{"compound": "MgSe", "space_group": "I-4m2, tetragonal", "method": "HSE", "calculated band-gap energy [eV]": 3.61, "experiment": "MgSe (zinc blende, F-43m): band gap 4.05 eV (300 K)"}
{"compound": "Li₁₀N₃Br", "space_group": "P-6m2, hexagonal", "system": "+1% (0001) biaxial strain", "method": "DSH", "calculated band-gap energy [eV]": 3.13}
{"compound": "K₂HfRuO₆", "space_group": "Fm-3m, cubic", "method": "SCAN", "calculated band-gap energy [eV]": 0.00}
{"compound": "Ti₂Pt₂SnSi", "space_group": "P-4m2, tetragonal", "system": "in the Ti₂Pt₂GeSi lattice", "method": "HSE12s", "calculated band-gap energy [eV]": 1.43}
{"compound": "rutile HfO2", "space_group": "P42/mnm", "method": "HSE", "calculated band-gap energy [eV]": 5.64, "experiment": "HfO2 (phase not stated): band gap 5.68 eV (approximate value)"}
{"compound": "Pd₃Zn", "space_group": "Pmmm, orthorhombic", "system": "in the Rh₃Zn lattice", "method": "HSE", "calculated band-gap energy [eV]": 0.00}
{"compound": "TiMo3S2Se6", "space_group": "P3m1", "system": "-3% biaxial strain in the (0001) plane", "method": "GFN1-xTB (tight binding)", "remark": "doubtful: it relaxed to a cell whose proportions differ from the given one's by over 8%", "calculated band-gap energy [eV]": 0.29}
{"compound": "BaN6", "space_group": "Fddd", "method": "HISS", "calculated band-gap energy [eV]": 5.48}